Calculated properties

Sc3ZnN (P63/m) by PBEsol+U -> volume 17.1 Å3/atom
Mg2HgGe (Fm-3m) by LDA (remark: without LO-TO splitting) -> highest Γ-point phonon frequency 204 1/cm
PbMgSnSe3 (Imm2) by r²SCAN -> density 6.235 g/cm^3, mean nearest-neighbour distance 2.836 Å, lattice parameter a 4.123 Å, b 5.991 Å, lattice parameter c 12.66 Å, average distance from the Se site to its 6 nearest neighbors 2.971 Å
monoclinic VWGe$_{4}$ (C2/m, #12) by r²SCAN -> density 9.846 g/cm^3, mean nearest-neighbour distance 2.652 Å, average distance from W to its 10 nearest neighbors 2.709 Å
CsKCdS2 (P3m1) by PBEsol -> ΔE$_{f}$ -0.80 eV per atom
tetragonal KLiAgVTe$_{4}$ (I$\bar{4}$, #82) by PBEsol -> isotropic shear modulus μ (Hill approximation) 4.75 GPa, E$_{VRH}$ 13.26 GPa, stiffness matrix element C11 41.13 GPa, stiffness matrix element C12 27.37 GPa, stiffness matrix element C13 17.91 GPa, stiffness matrix element C33 17.78 GPa
rhombohedral AgGeP (R3m, #160) by BEEF-vdW -> hole effective mass (harmonic mean over directions) 0.303 m0, isotropic shear modulus μ (Hill approximation) 24.47 GPa, E$_{VRH}$ 63.69 GPa, stiffness matrix element C11 96.31 GPa, stiffness matrix element C12 19.45 GPa
CoPtW2P4 (P-3m1) by r²SCAN -> phonon resistivity ρ$_{ph}$ perpendicular to c at T = 300 K 31.70 uOhm cm, phonon-induced electrical resistivity in the c direction at 300 K 65.70 uOhm cm, e-ph coupling constant 0.445, conduction-electron mean free path at 300 K 5.813 nm
orthorhombic Cd$_{2}$Zn$_{3}$S$_{2}$Se$_{3}$ (Imm2, #44), biaxially strained by +0.5% in the (001) plane by r²SCAN -> volume 23.7 Å3/atom
monoclinic Sr$_{3}$Al$_{2}$P$_{4}$ (C2/c, #15) by r²SCAN -> lattice parameter a 13.20 Å, b 10.18 Å, lattice parameter c 6.685 Å, density 3.260 g/cm^3, mean nearest-neighbour distance 2.600 Å, β angle of the conventional unit cell 91.23 °
LuAlTa2O8 (Cmmm), on the lattice of ScAlTa2O8 by PBEsol0 -> theoretical direct band gap 4.807 eV
Ta6MoRh (Cmmm) by HSE06 -> volume 17.0 Å3/atom